First-principles data

Crystal, Symmetry, System, Method, Strain averaged over the two transverse directions [%]
BiRuO3, "R3c, #161", uniaxially strained by +1.2% along [0001], r²SCAN, -0.254
ZnTlGaO4, "R3m, #160", uniaxially strained by -2% along [11-20], PBE, 0.701
CoSe, "P63/mmc, #194", uniaxially strained by +1% along [0001], PBEsol, -0.314
Ta3W3N4, "P4mm, #99", uniaxially strained by +0.75% along [001], r²SCAN, -0.163
InGaZnO4, "R3m, #160", uniaxially strained by +1.5% along [0001], PBEsol, -0.451
rutile-type NiF2, -, uniaxially strained by -0.8% along [110], PBEsol, 0.183
PbSnTe2, "P4/mmm, #123", uniaxially strained by +1.6% along [001], r²SCAN, -0.075
LaScNb2O8, "I-4, #82", uniaxially strained by +3% along [001], PBEsol, -0.647
alpha-WB, "I41/amd, #141", uniaxially strained by -1% along [110], r²SCAN, 0.230
delafossite AgAlO2, "R-3m, #166", uniaxially strained by -3.6% along [0001], PBEsol, 0.843
Na2PF, P3, -1.5% uniaxial strain along [0001], PBEsol, 0.668
wurtzite InP, P63mc, +2% uniaxial strain along [0001], r²SCAN, -0.414